Simulation summary

Crystal	Case	Method	Remark	Result
InGaZnO4 in a low-density amorphous state at 5.24 g/cm³	O atom (bonded to 3 In at 2.05 to 2.16 Å), defect-free, melt-quenched sample 3	r2SCAN meta-GGA	such values missed their lab check; a learned potential made the glass	quadrupole coupling C_Q of ¹⁷O 5.01 MHz; field-gradient asymmetry η 0.32
a-InGaZnO (In:Ga:Zn = 1:3:2)	O atom (bonded to 2 Ga and 1 Zn at 1.86 to 1.96 Å), defect-free, melt-quenched sample 5	r2SCAN with semicore states	such values missed their lab check; a learned potential made the glass	quadrupole coupling C_Q of ¹⁷O 4.92 MHz